When In2HfS3 (P21/m) is calculated with HSE06 + SOC, the undoped σ/τ along the least conducting axis at 900 K is 1.0 ×10¹⁸ per Ω m s.
When Ti₂CS MAX phase is calculated with r²SCAN + SOC (remark: The undoped crystal's own electrons and holes change the coefficient by 10 μV/K or more up to 10²¹ per cm³ at 300 K, up to 10²¹ at 600 K and up to 10²¹ at 900 K, and the second set's often at heavier doping and lower temperature too. Those values hang on the overlap, and on giving electrons and holes the same relaxation time. r2SCAN can close a real gap), the relaxation-time-normalized electrical conductivity of the undoped crystal parallel to the a axis at 300 K is 160 ×10¹⁸ per Ω m s.
When Sr₂Mg₂As₃ (strontium magnesium arsenide) (No. 12) is calculated with r²SCAN + SOC (remark: The undoped crystal's own electrons and holes change the coefficient by 10 μV/K or more up to 10¹⁸ per cm³ at 600 K and up to 10¹⁹ at 900 K, and the second set's often at heavier doping and lower temperature too. Those values hang on the gap, and on giving electrons and holes the same relaxation time. r2SCAN usually makes a gap too narrow. HSE06 gives these bands a gap of 1.00 eV), the conductivity-to-relaxation-time ratio (undoped, most conductive direction, 300 K) is 6.9e-06 ×10¹⁸ per Ω m s and the undoped electrical conductivity normalised by relaxation time τ (second principal axis, 300 K) is 3.4e-06 ×10¹⁸ per Ω m s.
When ZrOTe (P4/nmm) is calculated with r²SCAN + SOC (remark: The undoped crystal's own electrons and holes change the coefficient by 10 μV/K or more up to 10¹⁸ per cm³ at 600 K and up to 10¹⁹ at 900 K, and the second set's often at heavier doping and lower temperature too. Those values hang on the gap, and on giving electrons and holes the same relaxation time. r2SCAN usually makes a gap too narrow. HSE06 gives these bands a gap of 1.04 eV), the relaxation-time-normalized electrical conductivity of the undoped crystal parallel to the a axis at 300 K is 2.3e-05 ×10¹⁸ per Ω m s and the σ_cc/τ at zero doping and T = 300 K is 6.8e-06 ×10¹⁸ per Ω m s.
When CuCoPtS₄ (copper cobalt platinum sulfide) (No. 74) is calculated with HSE06 + SOC, the electrical conductivity per relaxation time σ/τ of the undoped material at 600 K is 0.00012 ×10¹⁸ per Ω m s and the electrical conductivity per relaxation time σ/τ of the undoped material at 900 K is 0.010 ×10¹⁸ per Ω m s.
When SnGe₄Te₄Se (No. 160) is calculated with r²SCAN + SOC (remark: The undoped crystal's own electrons and holes change the coefficient by 10 μV/K or more up to 10¹⁸ per cm³ at 600 K and up to 10¹⁹ at 900 K, and the second set's often at heavier doping and lower temperature too. Those values hang on the gap, and on giving electrons and holes the same relaxation time. r2SCAN usually makes a gap too narrow. HSE06 gives these bands a gap of 0.61 eV), the σ_cc/τ at zero doping and T = 300 K is 0.00055 ×10¹⁸ per Ω m s, the σ_cc/τ at zero doping and T = 600 K is 0.14 ×10¹⁸ per Ω m s and the σ_cc/τ at zero doping and T = 900 K is 1.1 ×10¹⁸ per Ω m s.
We ran HSE06 + SOC on Al₂Se₅ (aluminum selenide) (No. 12) and found that its conductivity-to-relaxation-time ratio (undoped, most conductive direction, 900 K) is 0.00013 ×10¹⁸ per Ω m s, its undoped electrical conductivity normalised by relaxation time τ (second principal axis, 900 K) is 2.4e-05 ×10¹⁸ per Ω m s and its undoped σ/τ along the least conducting axis at 900 K is 8e-06 ×10¹⁸ per Ω m s.
We ran HSE06 + SOC on Bi3InTe6 (R3m) and found that its σ_cc/τ at zero doping and T = 300 K is 0.25 ×10¹⁸ per Ω m s, its σ_cc/τ at zero doping and T = 600 K is 0.47 ×10¹⁸ per Ω m s and its σ_cc/τ at zero doping and T = 900 K is 0.83 ×10¹⁸ per Ω m s.
We ran HSE06 + SOC on Ca₃BN₃ (No. 123) and found that its electrical conductivity per relaxation time σ/τ of the undoped material at 600 K is 1.9e-05 ×10¹⁸ per Ω m s.
We ran HSE06 + SOC on Cd₃Zn₂TeSe₄ (No. 44) and found that its relaxation-time-normalized electrical conductivity of the undoped crystal parallel to the a axis at 600 K is 4.3e-05 ×10¹⁸ per Ω m s, its intrinsic b-axis conductivity normalised by the relaxation time τ at 600 K is 2.7e-05 ×10¹⁸ per Ω m s and its σ_cc/τ at zero doping and T = 600 K is 2.9e-05 ×10¹⁸ per Ω m s.
When Ag₂ZnIn₂S₅ (silver zinc indium sulfide) (No. 8) is calculated with r²SCAN + SOC (remark: The undoped crystal's own electrons and holes change the coefficient by 10 μV/K or more up to 10¹⁸ per cm³ at 600 K and up to 10¹⁹ at 900 K, and the second set's often at heavier doping and lower temperature too. Those values, of which some even have their sign reversed, hang on the gap, and on giving electrons and holes the same relaxation time. r2SCAN usually makes a gap too narrow. HSE06 gives these bands a gap of 1.25 eV), the electrical conductivity per relaxation time σ/τ of the undoped material at 300 K is 1.8e-05 ×10¹⁸ per Ω m s.
When Bi₄In₂S₉ (bismuth indium sulfide) (No. 165) is calculated with r²SCAN + SOC (remark: The undoped crystal's own electrons and holes change the coefficient by 10 μV/K or more up to 10¹⁸ per cm³ at 600 K and up to 10¹⁹ at 900 K, and the second set's often at heavier doping and lower temperature too. Those values hang on the gap, and on giving electrons and holes the same relaxation time. r2SCAN usually makes a gap too narrow. HSE06 gives these bands a gap of 0.86 eV), the σ_cc/τ at zero doping and T = 300 K is 5.4e-06 ×10¹⁸ per Ω m s, the σ_cc/τ at zero doping and T = 600 K is 0.0055 ×10¹⁸ per Ω m s and the σ_cc/τ at zero doping and T = 900 K is 0.067 ×10¹⁸ per Ω m s.
When NiPd₃S₄ (nickel palladium sulfide) (No. 84) is calculated with HSE06 + SOC, the electrical conductivity per relaxation time σ/τ of the undoped material at 600 K is 0.00022 ×10¹⁸ per Ω m s and the electrical conductivity per relaxation time σ/τ of the undoped material at 900 K is 0.013 ×10¹⁸ per Ω m s.
We ran HSE06 + SOC on SnI2 (C2/m) and found that its conductivity-to-relaxation-time ratio (undoped, most conductive direction, 900 K) is 3.1e-05 ×10¹⁸ per Ω m s, its undoped electrical conductivity normalised by relaxation time τ (second principal axis, 900 K) is 1.5e-05 ×10¹⁸ per Ω m s and its undoped σ/τ along the least conducting axis at 900 K is 1.5e-05 ×10¹⁸ per Ω m s.
We ran r²SCAN + SOC on C11H9CuIN3O (P-1) (remark: The undoped crystal's own electrons and holes change the coefficient by 10 μV/K or more up to 10¹⁹ per cm³ at 900 K, and the second set's often at heavier doping and lower temperature too. Those values, of which some even have their sign reversed, hang on the gap, and on giving electrons and holes the same relaxation time. r2SCAN usually makes a gap too narrow. HSE06 gives these bands a gap of 2.62 eV; The holes are so heavy that they may hop rather than move in bands, which the calculation assumes) and found that its conductivity-to-relaxation-time ratio (undoped, most conductive direction, 600 K) is 3.6e-05 ×10¹⁸ per Ω m s, its undoped electrical conductivity normalised by relaxation time τ (second principal axis, 600 K) is 1.3e-05 ×10¹⁸ per Ω m s and its undoped σ/τ along the least conducting axis at 600 K is 3.4e-06 ×10¹⁸ per Ω m s.
We ran HSE06 + SOC on Ag₃VSe₂S₂ (No. 35) (remark: The electrons are so heavy that they may hop rather than move in bands, which the calculation assumes) and found that its electrical conductivity per relaxation time σ/τ of the undoped material at 900 K is 0.0011 ×10¹⁸ per Ω m s.
When Ba₈In₈O₁₉ (barium indium oxide) (No. 8) is calculated with r²SCAN + SOC (remark: The holes are so heavy that they may hop rather than move in bands, which the calculation assumes), the conductivity-to-relaxation-time ratio (undoped, most conductive direction, 900 K) is 0.00013 ×10¹⁸ per Ω m s, the undoped electrical conductivity normalised by relaxation time τ (second principal axis, 900 K) is 7.3e-05 ×10¹⁸ per Ω m s and the undoped σ/τ along the least conducting axis at 900 K is 6.6e-05 ×10¹⁸ per Ω m s.
When InTaO₃ (indium tantalum oxide) (No. 12) is calculated with r²SCAN + SOC, the electrical conductivity per relaxation time σ/τ of the undoped material at 900 K is 4e-05 ×10¹⁸ per Ω m s.
When BaCuSF (No. 129) is calculated with r²SCAN + SOC, the electrical conductivity per relaxation time σ/τ of the undoped material at 900 K is 0.00010 ×10¹⁸ per Ω m s.
We ran HSE06 + SOC on Ba₂SrBN₃ (No. 123) and found that its electrical conductivity per relaxation time σ/τ of the undoped material at 900 K is 0.00015 ×10¹⁸ per Ω m s.
We ran HSE06 + SOC on SrCuScS₃ (strontium copper scandium sulfide) (No. 63) and found that its relaxation-time-normalized electrical conductivity of the undoped crystal parallel to the a axis at 900 K is 7.3e-05 ×10¹⁸ per Ω m s, its intrinsic b-axis conductivity normalised by the relaxation time τ at 900 K is 2.6e-05 ×10¹⁸ per Ω m s and its σ_cc/τ at zero doping and T = 900 K is 3.5e-05 ×10¹⁸ per Ω m s.
When BaSr₃Bi₂O (barium strontium bismuth oxide) (No. 107) is calculated with HSE06 + SOC, the electrical conductivity per relaxation time σ/τ of the undoped material at 300 K is 2.7e-06 ×10¹⁸ per Ω m s.
When Zr₂FePdBi₂ intermetallic (No. 122) is calculated with HSE06 + SOC, the relaxation-time-normalized electrical conductivity of the undoped crystal parallel to the a axis at 600 K is 0.00077 ×10¹⁸ per Ω m s, the relaxation-time-normalized electrical conductivity of the undoped crystal parallel to the a axis at 900 K is 0.037 ×10¹⁸ per Ω m s, the σ_cc/τ at zero doping and T = 600 K is 0.00033 ×10¹⁸ per Ω m s and the σ_cc/τ at zero doping and T = 900 K is 0.015 ×10¹⁸ per Ω m s.
We ran HSE06 + SOC on Y₆Ge₃S₁₄ (No. 143) and found that its relaxation-time-normalized electrical conductivity of the undoped crystal parallel to the a axis at 900 K is 2.5e-05 ×10¹⁸ per Ω m s and its σ_cc/τ at zero doping and T = 900 K is 0.00011 ×10¹⁸ per Ω m s.
We ran r²SCAN + SOC on Sr₂ZnHfS₅ (strontium zinc hafnium sulfide) (No. 36) and found that its electrical conductivity per relaxation time σ/τ of the undoped material at 600 K is 1.1e-05 ×10¹⁸ per Ω m s.
We ran HSE06 + SOC on Bi₃AsS₆ (No. 36) and found that its relaxation-time-normalized electrical conductivity of the undoped crystal parallel to the a axis at 600 K is 1.8e-05 ×10¹⁸ per Ω m s, its intrinsic b-axis conductivity normalised by the relaxation time τ at 600 K is 2.8e-05 ×10¹⁸ per Ω m s and its σ_cc/τ at zero doping and T = 600 K is 3.1e-05 ×10¹⁸ per Ω m s.
We ran HSE06 + SOC on CaAl2Si2-type BaCd₂As₂ and found that its relaxation-time-normalized electrical conductivity of the undoped crystal parallel to the a axis at 600 K is 0.00073 ×10¹⁸ per Ω m s, its relaxation-time-normalized electrical conductivity of the undoped crystal parallel to the a axis at 900 K is 0.028 ×10¹⁸ per Ω m s, its σ_cc/τ at zero doping and T = 600 K is 0.00018 ×10¹⁸ per Ω m s and its σ_cc/τ at zero doping and T = 900 K is 0.0070 ×10¹⁸ per Ω m s.
When 2H-MoSe₂ is calculated with HSE06 + SOC, the electrical conductivity per relaxation time σ/τ of the undoped material at 600 K is 1.5e-05 ×10¹⁸ per Ω m s.
When CaAgSeF (P4/nmm) is calculated with HSE06 + SOC, the electrical conductivity per relaxation time σ/τ of the undoped material at 900 K is 3.6e-05 ×10¹⁸ per Ω m s.
We ran HSE06 + SOC on rhombohedral GeTe and found that its relaxation-time-normalized electrical conductivity of the undoped crystal parallel to the a axis at 300 K is 2.9e-05 ×10¹⁸ per Ω m s, its relaxation-time-normalized electrical conductivity of the undoped crystal parallel to the a axis at 600 K is 0.033 ×10¹⁸ per Ω m s, its relaxation-time-normalized electrical conductivity of the undoped crystal parallel to the a axis at 900 K is 0.52 ×10¹⁸ per Ω m s, its σ_cc/τ at zero doping and T = 300 K is 4.8e-05 ×10¹⁸ per Ω m s, its σ_cc/τ at zero doping and T = 600 K is 0.039 ×10¹⁸ per Ω m s and its σ_cc/τ at zero doping and T = 900 K is 0.49 ×10¹⁸ per Ω m s.
We ran HSE06 + SOC on Ti2Pt2GaSb (I-42d) and found that its relaxation-time-normalized electrical conductivity of the undoped crystal parallel to the a axis at 600 K is 2.8e-05 ×10¹⁸ per Ω m s, its relaxation-time-normalized electrical conductivity of the undoped crystal parallel to the a axis at 900 K is 0.0039 ×10¹⁸ per Ω m s, its σ_cc/τ at zero doping and T = 600 K is 2.4e-05 ×10¹⁸ per Ω m s and its σ_cc/τ at zero doping and T = 900 K is 0.0030 ×10¹⁸ per Ω m s.
When Ba₂ZnBiP (barium zinc bismuth phosphide) (No. 11) is calculated with HSE06 + SOC, the conductivity-to-relaxation-time ratio (undoped, most conductive direction, 300 K) is 2.2e-05 ×10¹⁸ per Ω m s, the undoped electrical conductivity normalised by relaxation time τ (second principal axis, 300 K) is 6e-06 ×10¹⁸ per Ω m s and the undoped σ/τ along the least conducting axis at 300 K is 4.5e-06 ×10¹⁸ per Ω m s.